| compound | symmetry | theory | average DOS within approximately ±0.2 eV of the Fermi level [states/eV per atom] |
|---|---|---|---|
| trigonal B₃AlP₂Sb₂ | P3m1 | LDA | 0.199 |